Simulation summary

| formula | symmetry | theory | remark | result | lab value |
|---|---|---|---|---|---|
| Sn2P2S6 | Pc | r²SCAN | - | high-frequency dielectric constant 6.51; ε0 − ε∞ 17.3; refractive index 2.55; birefringence δ 0.167; sub-gap reflectivity R 0.191; electronic contribution to the polarizability 38.1 Å³ per formula unit | refractive index 2.8 (single crystal, at 1313 nm) |
| GdMoO4 | I41/amd | HSE06 | - | high-frequency dielectric constant 3.99; refractive index 2.00; birefringence δ 0.176; sub-gap reflectivity R 0.111; electronic contribution to the polarizability 10.6 Å³ per formula unit | - |
| Sr2HfTiO6 | Fm-3m | HSE06 | - | high-frequency dielectric constant 4.38; refractive index 2.09; birefringence δ 0.000; sub-gap reflectivity R 0.125; electronic contribution to the polarizability 16.3 Å³ per formula unit | - |
| Sc3AlO6 | R-3 | r²SCAN | - | high-frequency dielectric constant 4.01; ε0 − ε∞ 9.16; refractive index 2.00; birefringence δ 0.013; sub-gap reflectivity R 0.111; electronic contribution to the polarizability 13.1 Å³ per formula unit | - |
| half-Heusler HfRhAs | - | HSE06 | - | high-frequency dielectric constant 14.6; refractive index 3.82; birefringence δ 0.000; sub-gap reflectivity R 0.342; electronic contribution to the polarizability 10.8 Å³ per formula unit | - |
| Sr3Al3NbSi2O14 | P321 | r²SCAN | - | high-frequency dielectric constant 3.11; ε0 − ε∞ 8.22; refractive index 1.76; birefringence δ 0.039; sub-gap reflectivity R 0.076; electronic contribution to the polarizability 28.9 Å³ per formula unit | - |
| Ba2MgSbAs | Cmc2_1 | HSE06 | - | high-frequency dielectric constant 8.30; refractive index 2.88; birefringence δ 0.083; sub-gap reflectivity R 0.235; electronic contribution to the polarizability 29.4 Å³ per formula unit | - |
| Ba2CrO4 | Pnma | r2SCAN+U and HSE06 | has imaginary modes | high-frequency dielectric constant 3.77; ε0 − ε∞ 17.9; refractive index 1.94; birefringence δ 0.085; sub-gap reflectivity R 0.102; electronic contribution to the polarizability 13.6 Å³ per formula unit | - |
| copper germanium sulfide | Cmc2_1 | r²SCAN | - | high-frequency dielectric constant 10.3; ε0 − ε∞ 2.15; refractive index 3.20; birefringence δ 0.229; sub-gap reflectivity R 0.275; electronic contribution to the polarizability 19.8 Å³ per formula unit | - |
| Mg2Si2AsP3 | C2 | HSE06 | - | high-frequency dielectric constant 7.71; refractive index 2.78; birefringence δ 0.051; sub-gap reflectivity R 0.221; electronic contribution to the polarizability 28.3 Å³ per formula unit | - |
| CaCd2P2 | P-3m1 | HSE06 | - | high-frequency dielectric constant 9.36; refractive index 3.06; birefringence δ 0.040; sub-gap reflectivity R 0.257; electronic contribution to the polarizability 19.7 Å³ per formula unit | - |
| vanadium disulfide | Fmm2 | HSE06 | - | high-frequency dielectric constant 14.5; refractive index 3.80; birefringence δ 1.935; sub-gap reflectivity R 0.341; electronic contribution to the polarizability 10.5 Å³ per formula unit | - |